| formula | symmetry | system | method | result |
|---|---|---|---|---|
| VMoN | P4/nmm | - | PBEsol | DOS near EF (about ±0.2 eV) 0.538 states/eV per atom |
| tetragonal HfZrTi2As2 | I4mm, #107 | (100) surface, 5.6 Å film | PBEsol | DOS near EF (about ±0.2 eV) 1.449 states/eV per atom |
| tetragonal Co5Si | P4/mmm, #123 | - | r²SCAN | DOS near EF (about ±0.2 eV) 0.625 states/eV per atom; spin polarization around the Fermi energy -48.37 %; maximum spin magnetic moment on a single atom 2.024 μ_B |
| cubic MnAu2Zn | Fm-3m, #225 | (110) surface, 8.9 Å film | HSE06 | DOS near EF (about ±0.2 eV) 0.281 states/eV per atom; maximum spin magnetic moment on a single atom 4.634 μ_B |
| GdPtSi | - | slab cut parallel to the (110) plane, about 7 Å thick, with Au for the outermost Pt | HSEsol | DOS near EF (about ±0.2 eV) 0.480 states/eV per atom; spin polarization around the Fermi energy 7.42 %; maximum spin magnetic moment on a single atom 7.177 μ_B |
| monoclinic Au3Ag7 | C2/m, #12 | (110) surface, 7.8 Å film | r2SCAN+SOC | DOS near EF (about ±0.2 eV) 0.294 states/eV per atom |
| ZrPdIn2 | P4/mmm | (110) surface, 9.1 Å film | r2SCAN+D3(BJ) | DOS near EF (about ±0.2 eV) 0.579 states/eV per atom |
| Sc3Pt2 | - | (10-10) film, about 12 Å thick, with Pd for the outermost Pt | r²SCAN | DOS near EF (about ±0.2 eV) 0.715 states/eV per atom |